Simulation summary

When Ga5CoFe4 (No. 123) (-2% biaxial strain parallel to (001)) is calculated with SevenNet-l3i5 (machine-learned potential), the mean atomic volume is 12.2 Å^3/atom.

When Hg5Cd2S4Se3 (No. 160) is calculated with Stillinger-Weber (force field) (remark: without LO-TO splitting), the highest Γ-point phonon frequency is 357 1/cm.